Computed values

Task: estimate the HSE12s result for the (0 0 1) surface of Ti-Ir-Zn compound Ti₅Ir₆Zn (Immm) (18.5 Å thick).
Answer: work function 4.66 eV

Task: estimate the PBEsol result for the (1 0 1) surface of Sc-Pd-Cu compound Sc₂PdCu₂ (I4/mmm) (9.6 Å thick).
Answer: work function 3.36 eV

Q: What does PBEsol give for the (1 0 0) surface of Co-Ni-Al compound CoNi₂Al₄ (C2/m) (13.1 Å thick) (remark: doubtful: the k-mesh, or the interpolation on it, may be too coarse)?
A: The work function is 4.30 eV.

Task: estimate the PBEsol+D3(BJ) result for the (101̄0) surface of Mg-Au-Zn-Al compound MgAu₄Zn₂Al (R3̄m) (6.5 Å thick).
Answer: work function 4.40 eV

Task: estimate the HSE06 result for the (1 0 0) surface of V-W-Ru compound V₄WRu (Cmmm) (8.4 Å thick).
Answer: work function 4.74 eV

Task: estimate the PBEsol result for the (0 0 1) surface of Hf-Ta-W compound HfTa₅W₆ (Immm) (6.8 Å thick).
Answer: work function 4.90 eV

Q: What does PBEsol give for the (1 1 0) surface of Y₃AlN (yttrium aluminum nitride) (Cmcm) (6.8 Å thick)?
A: The work function is 2.54 eV.

Q: What does WC give for a thin film exposing the (111) face of Ta-Rh compound TaRh₃ (ca. 11 Å thick, outermost rhodium exchanged for palladium)?
A: The work function is 5.02 eV.

Task: estimate the HSE06 result for bismuth substituting for molybdenum (site 3 of 3) in a sheet of ordered W₀.₄Mo₀.₆S₀.₄Se₁.₆ (site fraction 1/6) (remark: doubtful: a missing or small moment may come from starting with too little spin, or none).
Answer: work function 5.02 eV

Q: What does HSE06 give for the (110) surface of Ti4CuGa5 (P4/m) (13.1 Å film)?
A: The work function is 3.52 eV.

Q: What does r2SCAN give for the (1 1 0) surface of Mg-Y-Pt compound MgYPt₂ (Fm3̄m) (4.7 Å thick)?
A: The work function is 3.19 eV.

Q: What does SG4 give for the (0001) surface of Ca-Ru-Zn compound Ca₂RuZn₆ (P3̄m1) (11.6 Å thick)?
A: The work function is 3.71 eV.

Task: estimate the LDA result for the (110) surface of Sr4Mg3Ag (P4/mmm) (8.6 Å film).
Answer: work function 1.86 eV

Task: estimate the r2SCAN result for the (1 1 0) surface of YRhSb (yttrium rhodium antimonide) (F4̄3m) (6.9 Å thick).
Answer: work function 3.57 eV

Task: estimate the LDA result for the (1 0 0) surface of Sc₂Si₃ (scandium silicide) (Fdd2) (6.7 Å thick).
Answer: work function 3.86 eV

Task: estimate the PBEsol result for the (112̄0) surface of BaNi₂Ge (barium nickel germanide) (R3̄m) (4.1 Å thick) (remark: doubtful).
Answer: work function 3.08 eV